Calculated properties

Formula  Space group  System  Theory  Result
PdAsSe  #60  temperature: 600, bands: hse06, carriers: electrons, doping: 19  perturbation theory (r²SCAN)  high-frequency dielectric constant used as input to AMSET 15.8
HgBeTe2  #122  -  HSE06+D3  net spin moment 0.00 μB/atom
KNi2CoO6  #12  temperature: 300  r²SCAN+U  largest principal value of the r2SCAN+U BTE lattice thermal conductivity tensor at 300 K 56.33 W/(m K); orientation-averaged κ_ph at 300 K with all elements monoisotopic (Boltzmann transport, r2SCAN with a Hubbard U correction) 38.79 W/(m K); four-phonon contribution to the total scattering rate of heat-carrying phonons at 300 K (BTE, r2SCAN+U) 9.4 %; Λ_50 (r2SCAN+U phonon BTE, 300 K) 39.8 nm; κ_L along a at 300 K (BTE, r2SCAN+U) 56.33 W/(m K); b-axis lattice thermal conductivity κ_l at T = 300 K from Boltzmann transport theory at the r²SCAN+U level 50.71 W/(m K)
Sc2AsS  #166  -  DFT-r2SCAN  G 66 GPa; elastic modulus 160 GPa